DFT results

[r2SCAN+rVV10] rutile TiO2, (110) film at +3% biaxial strain, space group Ima2 (remark: not checked against measurements): E(strained) − E(stress-free) = 75.1 meV per formula unit, average in-plane stress σ_avg (> 0 for tension) = 11.2 GPa